First-principles data

Task: estimate the PBEsol result for Ga1 Pd2 Rh1 Sc4 (space group R-3m) (remark: without LO-TO splitting).
Answer: highest-frequency Γ mode without LO–TO splitting 246 cm⁻¹

Task: estimate the MACE-MPA-0 (machine-learned potential) result for Sc4 Ti2 Zn7 (space group R3m).
Answer: bulk elastic modulus 78 GPa

Q: What does HISS give for As6 Br1 Ca4 Cl1 O24 Pb6 (space group P-3)?
A: The formation energy referenced to the P63/m phases of Ca2Pb3As3O12Cl and Ca2Pb3As3O12Br is -0.178 meV per atom.

Task: estimate the r²SCAN+D3(BJ) result for As2 Ni10 Se3 Te1 (space group Amm2).
Answer: theoretical electronic band gap 0.00 eV